Calculated properties

According to r2SCAN+rVV10, delta-rubidium lead iodide has a magnetization M of 0.00 μ_B/atom.
At the r²SCAN level, MoB$_{3}$P$_{5}$ [P3m1, no. 156] shows a magnetization M of 0.00 μ_B/atom.
According to PBE, ScNiBeAl [F-43m, no. 216] has a mass density of 4.27 g/cm3, an energy above the convex hull of competing phases of 95 meV/atom, a cohesive energy per atom of 4.43 eV/atom and a density of states at the Fermi level of 0.38 per eV per atom.
According to r²SCAN, VRhGe [Pnma, no. 62] (no spin) has a mass density of 8.83 g/cm3, a cohesive energy per atom of 5.09 eV/atom and a density of states at the Fermi level of 0.34 per eV per atom.
At the r2SCAN+rVV10 level, MgBeN [R-3m, no. 166] shows an average volume per atom of 9.7 Å3/atom.
At the r2SCAN+U level, Pr$_{8}$Mn$_{7}$O$_{24}$ [P-1, no. 2] (remark: 4f moments left out) shows a magnetization M of 0.64 μ_B/atom.
According to HSE06, LaO(OH) [Pca21] has a calculated minimum direct energy gap of 5.99 eV and a mass density of 5.52 g/cm3. When LaO(OH) (monoclinic, P21/m) is measured, the density is 5360 kg/m³.
According to the learned potential PET-OMATPES, at its own relaxed structure and not DFT's, MnFeCoAs [P4/nmm] has a mean atomic volume of the MLFF-optimized structure of 11.54 Å3/atom, a MLFF-predicted E$_{form}$ after MLFF relaxation of -0.099 eV/atom and a ΔE$_{MLIP}$ vs. competing phases (all phases MLIP-relaxed) of 280 meV/atom.
At the r²SCAN level, NaRh$_{4}$As$_{3}$ [P4/mmm, no. 123] shows an average volume per atom of 16.7 Å3/atom.
According to r2SCAN+rVV10, Cd(OH)Cl·2H$_{2}$O [Cm, no. 8] has a formation energy from the elements of -1.14 eV/atom.
According to r²SCAN, CdZnNCl [Pmm2, no. 25] has a formation energy from the elements of -0.40 eV/atom.
According to r²SCAN, marcasite-type NiSe2 [Pnnm] has a mass density of 6.43 g/cm3, an energy above the convex hull of competing phases of -36 meV/atom and a cohesive energy per atom of 3.56 eV/atom. When it is measured, the density is 6.72 g/cm³ (kullerudite, calculated from cell, X-ray).
At the r2SCAN+U level, NaMoF$_{4}$ [P2$_{1}$/c, no. 14] shows a mass density of 3.84 g/cm3 and an energy above the convex hull of competing phases of 5 meV/atom.
At the GW (G₀W₀@r2SCAN) level, TlRhSnBr6 [R3] (start: r²SCAN) shows a calculated band gap E$_{g}$ of 2.62 eV.
At the r²SCAN level, K$_{2}$NaSbF$_{6}$ [Fm-3m, no. 225] shows a bulk modulus B of 40 GPa.
According to HSE06, LaBi$_{2}$O$_{4}$I [P4/mmm, no. 123] has a calculated minimum direct energy gap of 2.54 eV.